Pd₅AuAs (P4/mmm) was studied in r2SCAN meta-GGA, where its DOS at the Fermi level equals 0.43 per eV per atom.
La₂MgGa₆ (P-3m1) was studied in r2SCAN meta-GGA, where its DOS at the Fermi level equals 0.30 per eV per atom.
Mg₂RhAl₄Ge₂ (I4/mmm) was studied in r2SCAN meta-GGA, where its DOS at the Fermi level equals 0.14 per eV per atom.
Within r2SCAN meta-GGA, La2Ru2Zn3 (C2/m) is found to have a DOS at the Fermi level of 0.55 per eV per atom.
Within r2SCAN meta-GGA, ScZr3C2 (P-3m1) is found to have a DOS at the Fermi level of 0.51 per eV per atom.
BaAgS5 (C2/c) was studied in r²SCAN+rVV10, where its DOS at the Fermi level equals 0.15 per eV per atom.
Within r2SCAN meta-GGA, ScZr₂AuN (P4/mmm) is found to have a DOS at the Fermi level of 0.31 per eV per atom.
LaNiSb (P6₃mc) was studied in r2SCAN meta-GGA, where its DOS at the Fermi level equals 0.33 per eV per atom.
Within r2SCAN meta-GGA, YIr₂In₅ (Immm) is found to have a DOS at the Fermi level of 0.36 per eV per atom.
Sc4Co2Ir (R-3m) was studied in r2SCAN meta-GGA, where its DOS at the Fermi level equals 0.36 per eV per atom.
La2PtAg (P21/m) was studied in r2SCAN meta-GGA, where its DOS at the Fermi level equals 0.88 per eV per atom.
Within r2SCAN meta-GGA, Zr₅Cu₄Zn (P4/mmm) is found to have a DOS at the Fermi level of 0.60 per eV per atom.
Ru₉Al₃B₈ (P-62m) was studied in r2SCAN meta-GGA, where its DOS at the Fermi level equals 0.30 per eV per atom.
Within r2SCAN meta-GGA, ZrTiAu₂Ge₄ (P4mm) is found to have a DOS at the Fermi level of 0.40 per eV per atom.
HfAsSe (Immm) was studied in r2SCAN meta-GGA, where its DOS at the Fermi level equals 0.14 per eV per atom.
CaCu₆Au₆ (Immm) was studied in r2SCAN meta-GGA, where its DOS at the Fermi level equals 0.28 per eV per atom.
Within r2SCAN meta-GGA, Ag₅Ga₂Al₂ (C2/m) is found to have a DOS at the Fermi level of 0.28 per eV per atom.
Within r2SCAN meta-GGA, MgSc2Hf3N6 (C2/m) is found to have a DOS at the Fermi level of 0.18 per eV per atom.
Within r2SCAN meta-GGA, Sc₂FeIr₉ (P4/mmm) is found to have a DOS at the Fermi level of 0.86 per eV per atom.
Within r2SCAN meta-GGA, CaPd12 (P6/mmm) is found to have a DOS at the Fermi level of 1.24 per eV per atom.
Within r2SCAN meta-GGA, In₄Sn (C2/m) is found to have a DOS at the Fermi level of 0.44 per eV per atom.
Within r2SCAN meta-GGA, CaY₄Ag₅ (P4/mmm) is found to have a DOS at the Fermi level of 0.60 per eV per atom.
Within r2SCAN meta-GGA, Ti13S24 (P-1) is found to have a DOS at the Fermi level of 0.40 per eV per atom.
Rh₅PdPt₆ (Immm) was studied in r2SCAN meta-GGA, where its DOS at the Fermi level equals 1.51 per eV per atom.